DFT results

Q: What does DFT-r2SCAN give for orthorhombic KCu$_{2}$VSe$_{4}$ (potassium copper vanadium selenide) [Ama2, orthorhombic]?
A: The electronic permittivity is 6.46, the ionic permittivity is 6.10, the refractive index is 2.54, the birefringence is 0.235, the reflectance below the gap is 0.189 and the electronic polarisability is 30.6 Å³ per formula unit.

Task: estimate the HSE06 with spin–orbit coupling result for n-type conduction in orthorhombic MgB$_{2}$C$_{2}$ [Cmce, orthorhombic].
Answer: highest power factor over relaxation time (with a coefficient of at least 100 microvolt per K, 300 K) 18 ×10¹⁰ W/(m K² s)